DFT results

With the study of adsorption in BEEF-vdW (on RPBE's structures), we obtain for the (010) surface of Sr2Cu3O5 (space group Cmmm) (slab: large) a standard deviation of the oxygen adsorption energy over the BEEF-vdW ensemble of 0.14 eV.
With r²SCAN, we obtain for the (102) surface of tetragonal GaNb4B (space group P4/mcc) a WF of 4.14 eV.
Calculations on triclinic ordered CuIn0.5Al0.5Se0.5S1.5 (space group P1) with r²SCAN yield a crystal density of 4.50 g/cm^3, a decomposition energy (negative if stable) of 26 meV atom⁻¹ and a cohesive energy (E_coh) of 3.90 eV per atom.
With r²SCAN+rVV10, we obtain for the (110) surface of In2BiSb (space group I-42d) an ionization potential (IP) of 4.49 eV.
With r²SCAN+rVV10, we obtain for the (013) surface of orthorhombic ordered Sb2Se1.5S1.5 (space group Pmc2_1) a surface energy per unit area of 0.29 J m-2.
With HSE, we obtain for Ti2GeC MAX phase (space group P63/mmc) a computed electronic band gap of 0.00 eV. As measured, it has a band gap of 0 eV (a metal, no gap).
Calculations on PbTi2C MAX phase with r²SCAN yield an elongation of the equilibrium morphology of 1, a flatness of the equilibrium crystal shape of 1.03, a relative area of the most exposed facet family in the Wulff construction of 45 %, an area-averaged γ of the equilibrium crystal shape (ECS) of 1.50 J m-2, a formation energy at a particle size of 5 nm of -0.494 eV per atom and a sphericity (Wulff construction) of 0.94.
Calculations on zincblende BeS with a search for surface states (r²SCAN) yield a computed intrusion of empty surface bands into the bulk gap of 0.28 eV, a computed energy by which filled surface states extend into the bandgap of 0.00 eV and a computed energy range of the band gap covered by surface states of 0.28 eV.
With r²SCAN, harmonic, we obtain for orthorhombic RhCoAs (space group Pnma) a lowest Γ-point optical phonon frequency (r2SCAN, negative if imaginary) of 75 cm^-1, a max. phonon frequency at q = 0 (r2SCAN, without NAC) of 308 cm^-1, an ω_min at cell-doubling q-points (r2SCAN, negative if imaginary) of 47 cm^-1, a r²SCAN minimum phonon frequency (negative if imaginary, otherwise set to 0) of 0 cm^-1, a maximum phonon frequency (r2SCAN) of 308 cm^-1 and a phonon DOS centroid (r2SCAN) of 176 cm^-1.
Calculations on Ir8As23N (space group Pm) with r²SCAN yield a ΔHf of -0.39 eV per atom.
Calculations on Bi2Ge2Se5 (space group P-3m1) with r²SCAN, over all directions yield a CBM effective mass of 0.19 m₀.
With r²SCAN+rVV10, we obtain for rhombohedral Nb2P3O12 (space group R-3c) (remark: with most of the surface rearranged) an area-averaged γ of the equilibrium crystal shape (ECS) of 0.86 J m-2, a relative area of the most exposed facet family in the Wulff construction of 38 %, a flatness of the equilibrium crystal shape of 1.106, an elongation of the equilibrium morphology of 1, a sphericity (Wulff construction) of 0.97 and a formation energy at a particle size of 5 nm of -2.521 eV per atom.
With r²SCAN+rVV10, we obtain for the (201) surface of Rb3Bi2I6Br3 (space group P21/c) a surface energy per unit area of 0.20 J m-2.
With r²SCAN with independent particles and HSE06's gap, at long wavelengths, we obtain for tetragonal CuBaSeF (space group P4/nmm) (gap: HSE06, wavelength: 589, thickness: 500) an index of refraction n(λ → ∞) at the independent-particle level of 2.30 and a long-wavelength birefringence in the independent-particle approximation of 0.147.
Calculations on rhombohedral InTe (space group R3m) with HSE06+D3 yield a magnetization M of 0.00 Bohr magnetons per atom.
Calculations on the (212) surface of Nb2OsB2 (space group P4/mnc) with r²SCAN yield a WF of 4.34 eV.
Calculations on monoclinic Nb3RbO8 (space group P2_1/m) with DD-RSH-CAM with spin-orbit coupling yield a computed electronic band gap of 6.60 eV.
With r²SCAN+rVV10, we obtain for monoclinic AlSrSiN3 (space group P2_1) a crystal density of 4.21 g/cm^3, a decomposition energy (negative if stable) of 1 meV atom⁻¹ and a cohesive energy (E_coh) of 5.68 eV per atom. When AlSrSiN3 (orthorhombic, Cmc21) is measured, the density is 4.145 g/cm³ (calculated from X-ray cell).
With r²SCAN, we obtain for the (110) surface of BiGa15N16 (space group Im-3m) (remark: perhaps lowered by a distortion) a surface energy per unit area of 1.45 J m-2.
Calculations on BaRhIn6 (space group P4/mmm) with r²SCAN yield a volume of 26.2 Å³ per atom.
With r²SCAN, we obtain for Ti3NbN2 (space group Cmcm) a magnetization M of 0.00 Bohr magnetons per atom.
Calculations on orthorhombic ZrGe3 (space group Cmcm) with r²SCAN yield a bulk modulus of 108 GPa.
With r²SCAN, we obtain for hexagonal Zn2Pt3Sr (space group P6/mmm) a magnetization M of 0.00 Bohr magnetons per atom.
Calculations on the (110) surface of marcasite-type OsTe2 with r²SCAN yield a surface energy per unit area of 1.21 J m-2.
Calculations on the (010) surface of orthorhombic PtRh4Ca2B4 (space group Fmmm) with r²SCAN yield a WF of 3.29 eV.
With r²SCANh, we obtain for monoclinic Cu24SbP7Se16S16 (space group Cm) a magnetization M of 0.00 Bohr magnetons per atom.
Calculations on the (213) surface of LiYF4 (space group I41/a) with r²SCAN yield a surface energy per unit area of 0.68 J m-2.
Calculations on monoclinic Al11GaMg17 (space group Cm) with r²SCAN yield a bulk modulus of 54 GPa.
Calculations on cubic AlNi6Co (space group Fm-3m) with r²SCAN yield an average formation energy E_f for a vacancy set of 1.69 eV.
With r²SCAN, we obtain for cubic Ti32ON32 (space group P-43m) (nonmagnetic calculation) a ΔHf of -1.89 eV per atom.
With r²SCAN+rVV10, we obtain for triclinic SnCdAg2Te3S (space group P1) a ΔHf of -0.27 eV per atom.
Calculations on BiTe7S16 (space group R-3m) with HSE06+D3 yield a ΔHf of 0.12 eV per atom.